Calculated properties

## gaseous P(SiMe3)Cl2, name: dichloro(trimethylsilyl)phosphine
ωB97X-D3(BJ) results
Hirshfeld charge on the P atom: 0.08 e
Hirshfeld charge on the trimethylsilyl ligand: 0.10 e
Hirshfeld charge on each Cl atom: -0.09 e